First-principles data

crystal	space group	case	method	calculated bandgap [eV]
LiCdInTe2Se	P1	-	TPSSh	1.86
Al4Ni2Ru3Nb	Amm2	(010) face, 4.2-Å-thick slab	HISS	0.00